cubic GaAs, Sn–As defect pair (Sn_{Ga}–As_{Ga}), charge 0, spin 1/2, about Cs symmetry, nucleus: As with 2 Ga at 2.45 Å and 1 Sn at 2.57 Å, 3.24 Å from the atom with the most spin by PBEsol on HSE06 geometries (remark: the isotropic part lacks core polarization; in a test radical the isotropic part was over 25% off the all-electron value) → isotropic hyperfine coupling to arsenic-75 79.4 MHz, ⁷⁵As anisotropic hyperfine constant b (A∥ = a + 2b) 5.24 MHz